DFT-r2SCAN run on Mg8CaB12O3 (P3m1) finished: shear modulus μ = 119 GPa, E-modulus = 283 GPa
DFT-r2SCAN run on Ru3Sc3GeSi2 (P-62m) finished: shear modulus μ = 92 GPa, E-modulus = 232 GPa
r²SCAN+rVV10 run on BiRhTe (P213) finished: shear modulus μ = 61 GPa, E-modulus = 155 GPa
r²SCAN+rVV10 run on AlCoSe3 (R3m) finished: shear modulus μ = 27 GPa, E-modulus = 69 GPa
r²SCAN+U run on TiHfCu3LiO6 (C2) finished: shear modulus μ = 41 GPa, E-modulus = 111 GPa
r²SCAN+rVV10 run on AlSi2C2N (P3m1) finished: shear modulus μ = 170 GPa, E-modulus = 407 GPa
r²SCAN+rVV10 run on Tl4WO5 (P1), no spin finished: shear modulus μ = 7.8 GPa, E-modulus = 20.5 GPa
DFT-r2SCAN run on TaAu2CuSe4 (P-42m) finished: shear modulus μ = 19 GPa, E-modulus = 47 GPa
r²SCAN+U run on Ti2CoCaO6 (R3) finished: shear modulus μ = 70 GPa, E-modulus = 185 GPa
r²SCAN+rVV10 run on CaGeSI (P-3m1) finished: shear modulus μ = 15 GPa, E-modulus = 38 GPa
DFT-r2SCAN run on ZnCdP4 (Pc) finished: shear modulus μ = 37 GPa, E-modulus = 95 GPa
DFT-r2SCAN run on ThPtSi3 (I4mm) finished: shear modulus μ = 62 GPa, E-modulus = 163 GPa
DFT-r2SCAN run on CdCuTi6 (Pm-3) finished: shear modulus μ = 58 GPa, E-modulus = 148 GPa
r²SCAN+rVV10 run on In3Sn2Mo2S4 (R-3m) finished: shear modulus μ = 28 GPa, E-modulus = 73 GPa
r²SCAN+rVV10 run on CdMg3Po4 (I-42m) finished: shear modulus μ = 11 GPa, E-modulus = 30 GPa
DFT-PBEsol run on Cr3V3GeSi (Ia-3) finished: shear modulus μ = 141 GPa, E-modulus = 352 GPa